When Pd5Pb3 [C2/c] (r2SCAN structure, axes c < b < a) is calculated with LAK + Boltzmann transport with a constant mean free path (remark: not checked against measurements), the transverse orbital magnetoresistance ratio averaged over three axes for field times mean free path of 100 T nm is 6.4 %, the transverse orbital magnetoresistance ratio averaged over three axes for field times mean free path of 1000 T nm is 130 %, the three-axis-averaged longitudinal orbital magnetoresistance at Bλ = 100 T·nm is 3.7 % and the three-axis-averaged longitudinal orbital magnetoresistance at Bλ = 1000 T·nm is 50 %.
We ran r2SCAN+rVV10 on the reaction Mo(cht)(CO)3 → Mo(cht)(CO)2* + CO (Mo(cht)(CO)3 = tricarbonyl(cycloheptatriene)molybdenum) at a full inhibitor layer of acetylacetone (enol) (bound by Hacac + OH* → C5H7O2* + H2O; 3.6 per nm²) on amorphous Al2O3 with 7.2 OH per nm² (1.11 nm² cell) (remark: a surface atom is drawn up, over an unknown barrier; an unconfirmed saddle; one patch of a glass that a learned potential made; the slab has a lower form) and found that its net Bader charge of the reacting O atom at the TS is -1.40 e, its net Bader charge of the reacting Mo atom at the TS is 1.41 e and its net Bader charge of the reacting C atom at the TS is 1.10 e.
We ran r2SCAN on W_Ga-H complex near the a-SiO₂/a-InGaZnO₄ interface (2.7 angstroms inside the InGaZnO₄ (amorphous) from interface 1) (remark: one site in one model; includes a wider rearrangement of the stack; an unsure charge correction; the passivant doesn't stay bonded at the defect; its depth differs with its charge; not checked against measurements) and found that its E_bind of H (isolated-atom reference, positive = stable against loss of the atom), E_F at the amorphous InGaZnO₄ VBM is 4.48 eV, its dissociation energy for release of a free H atom, E_F at midgap of a-InGaZnO₄ is 3.72 eV and its E_b(H) at E_F = E_C of a-InGaZnO₄ (vs. free H atom, E_b > 0 means bound) is 2.97 eV.
We ran PBEsol on r2SCAN+rVV10 geometries on a (110) superlattice of perovskite SrTiO3 and LaAlO3 (2 and 2 cation planes in turn, stress-free, space group P2/m, pseudocubic axes a ≤ b) (remark: not checked against measurements) and found that its site-averaged aa component of the Ti Born effective charge tensor is 6.15 e, its ⟨Z*_bb⟩ of Ti is 6.15 e, its average Born effective charge of Ti along the c axis is 7.07 e, its site-averaged aa component of the Al Born effective charge tensor is 3.44 e, its ⟨Z*_bb⟩ of Al is 3.44 e and its average Born effective charge of Al along the c axis is 2.95 e.